First-principles data

[PBE] ScInO3(100) surface (space group C2/m, #12), 11.5-Å-thick slab: mean distance to the nearest neighbour = 2.092 Å, distance between the film's outermost nuclei = 10.10 Å, shortest distance between two atoms = 2.018 Å